PBE+D3(BJ) run on WSSe (space group Cm), -1.6% equibiaxial strain in (100) finished: longest distance from S to its first shell of neighbours = 2.409 Å, strain normal to the (100) plane = 0.588 %
DFT-r2SCAN run on lautite (CuAsS) (space group Pnma), -0.5% biaxial strain in the (010) plane finished: longest distance from S to its first shell of neighbours = 2.285 Å, strain normal to the (010) plane = 0.419 %
DFT-PBE run on Cd6SSe2Te3 (space group Cm), -0.75% equibiaxial strain in (001) finished: longest distance from S to its first shell of neighbours = 2.646 Å, strain normal to the (001) plane = 0.856 %
DFT-PBEsol run on Sc2PbS4 (space group Pnma) finished: longest distance from S to its first shell of neighbours = 2.620 Å